r2SCAN+U predicts that CoFeF6 (space group Imma) has a volume of 16.9 Å^3/atom. r2SCAN+rVV10 gives LiBO2 (space group Aem2) a calculated difference between the minimum direct gap and the fundamental band gap of the freestanding monolayer of 0.03 eV, a monolayer ionization potential of 6.65 eV, a vacuum level offset ΔE_vac between the two sides of an isolated layer of 0.00 eV, a calculated Eg(monolayer) − Eg(bulk) of -0.38 eV and a net sheet magnetisation of a free-standing layer of 0 μB per nm². HSEsol predicts that BaS (space group P6_3/mmc) has an E_form of -2.31 eV atom⁻¹. In the lab, BaS (NaCl type (B1), Fm-3m) shows a formation enthalpy of -440 kJ/mol, or -2.3 eV/atom (298 K). r2SCAN+U+rVV10 gives pyroxene NaMnGe2O6 a magnetic moment per atom of 0.40 μB/atom. PBE predicts that Ti3RhB4 (space group Pmmm) has a decomposition energy ΔEd (compound minus competing phases) of 8 meV/atom. PBE predicts that TlBSe3 (space group Cc) has a magnetic moment per atom of 0.00 μB/atom. PBE predicts that LaYNiZn3 (space group Cm) has a density of 6.57 g/cc, a cohesive energy Ec of 3.11 eV atom⁻¹ and a Fermi-level density of states of 0.68 per eV per atom. r2SCAN gives Co2OsPd2 (space group P4/mmm) an E_form of 0.13 eV atom⁻¹. r2SCAN+U gives Fe2MoO4 (space group I4_1/a) a density of 5.55 g/cc and a decomposition energy ΔEd (compound minus competing phases) of 126 meV/atom. r2SCAN gives K3AgCoO4 (space group C2) an E_form of -1.15 eV atom⁻¹. PBE gives TaS (space group R-3m) a magnetic moment per atom of 0.00 μB/atom. PBE gives TiSiSb (space group P4/nmm) a shear modulus G of 90 GPa and an E of 212 GPa. r2SCAN predicts that RbTiCl3 (space group P6_3/mmc) has a volume of 26.5 Å^3/atom. r2SCAN predicts that Co2InSe4 (space group Pmn2_1) has a volume of 24.5 Å^3/atom. HSE06 gives CsK2Zn3Sb3 (space group P63/mcm) a calculated smallest direct band-gap energy Eg,dir of 1.31 eV. r2SCAN+rVV10 gives AsTe2 (space group C2/m) a density of 6.20 g/cc, a decomposition energy ΔEd (compound minus competing phases) of 58 meV/atom, a cohesive energy Ec of 2.64 eV atom⁻¹ and a Fermi-level density of states of 0.37 per eV per atom.